DFT results

| crystal | symmetry | theory | remark | result | experimental value |
|---|---|---|---|---|---|
| tetragonal aluminum orthovanadate | I4_1md | HSE06 | - | theoretical least direct gap 2.09 eV | - |
| rhombohedral holmium lutetium sulfide (HoLuS3) | R32 | HSE06 | 4f levels left out | theoretical band gap 3.32 eV | - |
| Zr2Te3I | P-3m1 | r²SCAN+rVV10 | - | density 6.16 g/cm³; energy above competing phases 39 meV/atom; cohesive energy 4.53 eV/atom; states at Fermi level 0.41 per eV per atom | - |
| cubic rubidium palladium chromium fluoride (RbPdCrF6) | F-43m | r²SCAN+U | - | density 4.33 g/cm³; energy above competing phases 38 meV/atom | - |
| tetragonal Rb2TeBr2F4 | I4/mmm | r²SCAN+rVV10 | - | theoretical least direct gap 2.47 eV | - |
| Fe2PdO6 | P312 | r²SCAN+U | - | volume 10.0 Å³ per atom | - |
| orthorhombic V3AsN | Cmcm | r2SCAN | - | theoretical band gap 0.00 eV | band gap = 0 eV (filled Re3B type, a metal, no gap) |
| cubic lithium magnesium antimonide (Li2MgSb) | Fm-3m | PBE | - | volume 19.6 Å³ per atom | - |